Computed values

According to hybrid DFT (HSE06), Au<sub>2</sub>HfYGe<sub>2</sub> (space group P-3m1) has a near-Fermi-level density of states (DOS, window half-width ≈ 0.2 eV) of 0.459 states/eV per atom.

According to TPSS, L10 PtV has a near-Fermi-level density of states (DOS, window half-width ≈ 0.2 eV) of 0.680 states/eV per atom and an average electron speed at the Fermi level of 4.654 10⁵ m/s.

According to HISS, Ag<sub>3</sub>Ti<sub>5</sub> (space group P-4m2) has a near-Fermi-level density of states (DOS, window half-width ≈ 0.2 eV) of 0.410 states/eV per atom, a DOS spin polarization near E<sub>F</sub> of 14.76 % and a maximum atom-resolved spin moment of 1.467 Bohr magnetons.

According to rMS-RPBEl, AsCu<sub>3</sub> (space group Pm-3m) (at 3 GPa) has a near-Fermi-level density of states (DOS, window half-width ≈ 0.2 eV) of 0.273 states/eV per atom.